DFT results

Calculations on arsenic on the oxygen site (site 2 of 3) in orthorhombic TiSi$_{3}$O$_{8}$ (Immm, no. 71) (1/24 substitution) with PW91 yield a total magnetization of the cell of 0.999 μ_B and a maximum local spin moment of 0.634 μ_B.